Computed values

When the reaction Zr(CH3O)(MeCp)2(CH3)* → Zr(CH3O)(MeCp)(CH3)* + (MeCp)* on Al-terminated D023-ZrAl3(110) is calculated with rev-vdW-DF2 (remark: the saddle is mainly another motion than the bond's breaking), the Zr-C distance in the transition state (breaking bond) is 2.41 Å, the magnitude of the transition state's imaginary frequency (rigid slab) is 85 cm-1, the net Bader charge on the adsorbate in the transition state is -0.73 e and the zero-point correction to the forward barrier is -0.05 eV.

When TiSi2 (space group Cmcm) (C49 structure, axes a < c < b, in shear on (010) along [001], other stresses relaxed) is calculated with RPBE, the true shear stress (at 21% shear strain) is 13.9 GPa.

We ran detailed balance with unit sticking on RPBE//rev-vdW-DF2 on Al(CH₂CHCH₂)(CH₃)₂ on Al-terminated Ni₂Al₃(10-11) (remark: the same calculation in rev-vdW-DF2 missed its lab check on binding energies) and found that its log10 of the desorption rate constant in s⁻¹ (200 °C) is 7.4, its log10 of the desorption rate constant in s⁻¹ (300 °C) is 9.4 and its log10 of the desorption rate constant in s⁻¹ (400 °C) is 10.8.

We ran r2SCAN on r2SCAN+rVV10 geometries on an O atom (in a molecule with no bond to the surface; bonded to H and C; donating an H bond to O) of intact adsorbed acetic acid on (0001) face of low quartz (α-SiO₂), terminated by geminal silanols at 9.7 per nm² (surface coverage 0.70 nm⁻²) and found that its Bader charge of O (ground state) is -1.23 e, its Bader charge of O (with the core hole, counting its charge) is -0.72 e and its adsorbate's gain of Bader electrons with the core hole (which overstates the charge transfer) is 0.11.

When an O atom (bonded to 2 In and 1 Ga; 2.52 Å from the defect) at an O vacancy (charge +2; the missing O was bonded to 3 In and 1 Ga; nearest metals In at 2.1 Å, In at 2.2 Å, In at 2.6 Å, Ga at 2.6 Å and In at 3.6 Å) in amorphous In-Ga oxide (In:Ga = 3:1) is calculated with LAK on r2SCAN geometries (remark: such values missed their lab check; a learned potential made the glass), the quadrupole coupling C_Q of ¹⁷O is 5.49 MHz.

We ran DFT (r2SCAN) on W migration by the vacancy mechanism in RhSi (space group Pnma) (on Rh's site, paired with a vacancy of Rh, axes b < a < c) (remark: not checked against measurements; an upper bound; activation energies built on it missed their lab check) and found that its migration barrier (along [010]) is 2.84 eV, its upper bound on the migration barrier (within the (001) plane) is 3.00 eV, its upper bound on the migration barrier (in all three dimensions) is 3.68 eV and its top of the highest hop in which the guest moves (above the lowest guest-vacancy pair) is 2.46 eV.

When the reaction OH* + tBuOH → OtBu* + H2O (surface group's replacement) on OH-covered bixbyite In₂O₃(111), bridging OH site density 3.4 per nm² (surface supercell of 1.78 nm²) is calculated with r2SCAN+rVV10, the zero-point correction to the activation barrier (from the adsorbed state) is -0.09 eV, the zero-point correction to the transition-state energy (relative to the separated reactants) is -0.07 eV and the zero-point correction to the adsorption energy before reaction is 0.02 eV.

We ran DFT (r2SCAN) on substitutional Sb on a Si site at the C54 TiSi₂(001)/bcc Ta(110) coincidence interface (substituting for Si 0.8 Å from the interface plane, one solute atom per 1.18 nm², matched at 6:15 surface cells, rotated by 10.7°, Ta strained by 1.6% and 0.2%, with a the shortest axis and c the longest) (remark: not checked against measurements; an idealized interface, with no sites tried inside the Ta) and found that its segregation energy from a substitutional site in bulk TiSi2 (negative if bound) is -0.23 eV.

We ran DFT (r2SCAN) on Fe on Ga's site with added H near the interface of amorphous SiO2 on amorphous InGaZnO4 (2.6 Å into the amorphous InGaZnO4 from interface 1) (remark: one site in one model; a metastable level in HSE06; the glass itself may hold the carrier; includes a wider rearrangement of the stack; not checked against measurements) and found that its transition level above valence band of amorphous InGaZnO4 (+3/+2) is 0.25 eV and its transition level above valence band of amorphous InGaZnO4 (+2/+1) is 0.23 eV.

When gaseous SiHFCl2 (name: dichlorofluorosilane) is calculated with G0W0@ωB97X-D3(BJ)//ωB97X-D3(BJ) (remark: not checked against measurements), the binding energy of occupied level 8 (counted from the highest, with levels of like energy grouped) is 25.9 eV, the binding energy of occupied level 9 (counted from the highest, with levels of like energy grouped) is 26.5 eV and the binding energy of occupied level 10 (counted from the highest, with levels of like energy grouped) is 38.1 eV.

When a Si atom (bonded to 4 N at 1.71 to 1.78 Å; 3.4 Å from the defect's centre; 3.2 Å into the amorphous Si3N4 from the interface at the N face (000-1) of GaN) at an N vacancy (charge +3; 4.0 Å into the amorphous Si3N4 from the interface at the N face (000-1) of GaN) in a stack of GaN with Si₃N₄ films on its polar faces is calculated with PBEsol ΔSCF on HSE06 geometries (remark: atoms' shifts narrowly missed their lab check; one small model of the interface; the frozen core made Si's shifts 12% too large in test molecules), the core-level Si 2p binding-energy shift (relative to the mean line inside the amorphous Si3N4 without the defect) is 0.96 eV, the initial-state part of the Si 2p shift (relative to the mean line inside the amorphous Si3N4 without the defect) is 1.08 eV and the final-state (screening) part of the Si 2p shift (relative to the mean line inside the amorphous Si3N4 without the defect) is -0.12 eV.

When Pb replacing Mg (PbMg) in MgO (space group Fm-3m, cubic) (spin magnetic moments of 0 and 1 μB in charge states +2 and +1, respectively) is calculated with HISS (remark: such barriers missed their lab check, and real ones can be far lower), the classical capture barrier from the configuration-coordinate curves (electron capture at charge +2) is 0.97 eV, the Marcus capture barrier (electron capture at charge +2) is 0.98 eV, the classical capture barrier from the configuration-coordinate curves (hole capture at charge +1) is 0.90 eV and the Marcus capture barrier (hole capture at charge +1) is 0.68 eV.

When an O atom (neighbours Ga at 1.82 Å (which has 3 O), Ga at 1.88 Å (4 O), Ga at 2.00 Å (5 O); 1.69 Å from the defect) at an O vacancy holding one H (charge 0; as H on metal; the missing O was bonded to 3 Ga; nearest metals Ga at 1.9 Å, Ga at 1.9 Å, Ga at 2.5 Å, Ga at 3.3 Å and Ga at 3.5 Å) in amorphous In-Ga oxide (In:Ga = 1:5) is calculated with HSE06 on r2SCAN geometries (remark: not checked against measurements; a learned potential made the glass; this form is never the stable one in HSE06), the isotropic ¹⁷O hyperfine coupling is -71.0 MHz, the principal ¹⁷O hyperfine value (smallest in size) is -55.0 MHz, the principal ¹⁷O hyperfine value (middle in size) is -56.0 MHz and the principal ¹⁷O hyperfine value (largest in size) is -103 MHz.

We ran ωB97X-D3(BJ) on the reactant-complex minimum on the gas-phase potential energy surface for the oxidative addition RhCl(CO)₂ + HF → RhHClF(CO)₂ (total electron spin 0) and found that its F-H distance (bond that the reaction breaks) is 0.98 Å, its F-H Mayer bond order (bond that the reaction breaks) is 0.79, its Rh-F distance (bond that the reaction forms) is 2.20 Å, its Rh-F Mayer bond order (bond that the reaction forms) is 0.25, its Rh-H distance (bond that the reaction forms) is 2.33 Å and its Rh-H Mayer bond order (bond that the reaction forms) is 0.00.

We ran hybrid DFT (HSE06) on F replacing O next to Al replacing Si (FO–AlSi) in zircon-type HfSiO₄ (charge +1, spin 1/2, about C1 symmetry, nucleus: O with 1 Si at 1.63 Å and 2 Hf at 2.11 to 2.31 Å, 2.76 Å from the atom with the most spin) and found that its isotropic ¹⁷O hyperfine coupling a is -5.02 MHz, its axial ¹⁷O hyperfine coupling b (A∥ = a + 2b) is -6.41 MHz, its quadrupole coupling eQVzz/h of ¹⁷O is 3.03 MHz, its field-gradient asymmetry η is 0.80, its net spin on the atom (in its Voronoi cell) is 0.034 electrons and its net s spin on the atom (in its PAW sphere) is 0.001 electrons.

When the reaction TiCl4* → TiCl3* + Cl* on Al-terminated Al3Ti(110) precovered with 7.1 CH3 per nm² (1.4 nm² cell) is calculated with harmonic transition-state theory on optB88-vdW//rev-vdW-DF2 (remark: the same calculation in rev-vdW-DF2 missed its lab check on clean surfaces' barriers; the layer has a lower arrangement that the search missed; the surface itself rearranges; the layer rearranges into a higher form than its reference, and a lower one may exist; the search may have missed a lower arrangement of the layer; the layer is metastable; getting through the layer probably has a higher barrier; only an estimate, as no saddle converged; may be too fast, as any rise to the separated fragments isn't counted), the log10 of the forward rate constant in s⁻¹ (200 °C) is 6.7, the log10 of the forward rate constant in s⁻¹ (300 °C) is 7.4, the log10 of the forward rate constant in s⁻¹ (400 °C) is 7.9 and the log10 of the reaction probability per collision from the gas (300 °C, if the layer doesn't block it) is -4.6.

We ran r2SCAN molecular dynamics on the recoil ejection of MoCl from the surface of initially bare Mo(110), then modified (added Cl: 3.6 per nm²) (kick along the outward normal to the group MoCl as a whole with ligands that it shared with its neighbours, which has 10 Mo-Mo and 2 Cl-Mo bonds to the surface and whose Mo lies 1.92 Å below the highest atom, 0.84 nm² cell at 0 K, one trajectory after a recoil of 9.604 eV) and found that its magnetic moment within the MoCl's atomic spheres (at 15.01 fs) is 0.00 μB, its magnetic moment within the MoCl's atomic spheres (at 30.72 fs) is 0.00 μB, its magnetic moment within the MoCl's atomic spheres (at 48.08 fs) is 2.76 μB, its magnetic moment within the MoCl's atomic spheres (at 64.49 fs) is 3.18 μB, its magnetic moment within the MoCl's atomic spheres (at 86.3 fs) is 3.55 μB and its magnetic moment within the MoCl's atomic spheres (at 113.36 fs) is 3.84 μB.

When oxygen interstitial (O_i) in low-density amorphous InGaZnO₄, density 5.53 g/cc (relative to (1/2)O₂ with EF at the CB minimum, site whose relaxed q = 0 state is a peroxy group, bonds in Å: first O to Ga 1.94 and In 2.19, second O to Ga 2.02 and In 2.14) is calculated with HSE06 (relaxed in HSE06) (remark: a learned potential made the glass; not checked against measurements, and a related check on crystals missed; one site in one model), the formation energy (charge 0) is 0.88 eV, the formation energy (charge -1) is 0.16 eV and the formation energy (charge -2) is -1.40 eV.

When a C atom (bonded to 2 H and C; one of 2 alike) of gaseous 2,3-dimethyl-1,3-butadiene (dmbd) (isolated molecule) is calculated with all-electron r2SCAN ΔSCF on r2SCAN+rVV10 geometries, the core-level C 1s binding-energy shift (relative to C bonded to 4 H in gaseous CH4) is -1.20 eV.

We ran PBEsol ΔSCF on r2SCAN geometries on Si on Zr's site next to Ti on Zr's site in monoclinic ZrO2 (space group P21/c) (charge 0, atom: Si with 4 O at 1.64 to 1.71 Å and 1 Ti at 2.87 Å, part of the defect) (remark: such values missed their lab check; the frozen core may make Si's shifts 10 to 20% too large) and found that its core-level Si 2p binding-energy shift (relative to Si on Zr's site at charge 0) is -0.08 eV.

When Mg_4 on 2D hexagonal BN (monolayer) (lowest-energy structure found, unreacted with the surface) is calculated with DFT (PBEsol) (remark: the same calculation in r2SCAN+rVV10 missed its lab check; a larger cell may hold a lower, longer shape), the binding energy per atom against isolated adatoms (positive if bound) is 0.43 eV, the energy to detach one atom as an isolated adatom is 1.03 eV, the energy per atom relative to the bulk metal is 1.22 eV, the binding energy per atom against free atoms (positive if bound) is 0.50 eV and the energy to split into adsorbed clusters of 2 and 2 atoms is 1.37 eV.

When Zr replacing Al next to Mg replacing Al (ZrAl–MgAl) in alpha-Al₂O₃ (charge -1, spin 1/2, about C1 symmetry, nucleus: Al with 6 O at 1.78 to 2.00 Å, 3.62 Å from the atom with the most spin) is calculated with r2SCAN on HSE06 geometries (remark: the isotropic part lacks core polarization), the isotropic ²⁷Al hyperfine coupling a is 28.0 MHz and the axial ²⁷Al hyperfine coupling b (A∥ = a + 2b) is 1.21 MHz.

When a Ga atom (bonded to 5 O; 3.69 Å from the defect) at interstitial H (charge -1; as H on metal; nearest metals Ga at 1.6 Å, In at 2.1 Å, In at 2.9 Å, Zn at 3.4 Å and Ga at 3.7 Å) in amorphous In-Ga-Zn oxide (In:Ga:Zn = 2:1:3) is calculated with DFT (r2SCAN) (remark: such values missed their lab check; a learned potential made the glass; usually not the lowest form at this charge; includes a lasting rearrangement of the glass), the quadrupole coupling C_Q of ⁷¹Ga is 12.6 MHz and the field-gradient asymmetry η is 0.21.

When diffusion of the pair of substitutional B and a vacancy on Si sites along the (112)[1-10] symmetric tilt grain boundary in C11b WSi2 is calculated with DFT (r2SCAN) (remark: not checked against measurements; a lower path may exist), the migration barrier (along [11-1]) is 2.73 eV, the migration barrier in the easiest direction minus the bulk's is 2.04 eV and the migration barrier in the easiest direction minus the bulk's, plus the segregation energy is -1.08 eV.